Calculated properties

| Formula | Symmetry | Case | Method | Remark | Result |
|---|---|---|---|---|---|
| Mo₃S₂Se₃Te | Cm | sheet, 1 layer | HISS | doubtful | VBM depth below vacuum 5.54 eV |
| titanium germanide (Ti₂Ge) | P4/nmm | Hf_Ti center (5-fold site), 1 in 16 | HSE06 hybrid DFT | - | N(E) within ~0.4 eV of EF 0.644 states/eV per atom |
| intermetallic MgIrSn | P4/nmm | - | MACE-MPA-0 (machine-learned potential) | - | K0 80 GPa |
| ordered Hf₀.₅Zr₀.₅Ga(001) surface | I4̄m2 | 10.1 Å film | HSE06 hybrid DFT | - | N(E) within ~0.2 eV of EF 0.271 states/eV per atom |
| FeCo₄PdPt₅Cu | Pm | - | PBEsol+DMFT | - | largest persistent d-electron local moment in the paramagnet 2.734 μ_B; maximum instantaneous local moment of a d shell 2.911 μ_B |
| ScFe8Al3 | P3m1 | Ga substituting for Al (next to 4 Al and 12 Fe), 1 in 9 | r2SCAN+rVV10 | - | N(E) within ~0.4 eV of EF 0.664 states/eV per atom; spin polarization ratio near the Fermi energy -29.94 %; total magnetic moment per cell 54.29 μ_B; maximum site-projected spin moment 2.548 μ_B |
| BaSc2As2 | I4/mmm | - | PET-OMat-S (machine-learned potential) | - | lowest optical phonon frequency at Γ (imaginary shown as negative) 64.99 cm-1 |
| rubidium beryllium phosphide (Rb₄BeP₂) | R3̄m | (112̄0) surface plane, 14.4 Å film | DFT (PBEsol) | - | VBM depth below vacuum 2.51 eV |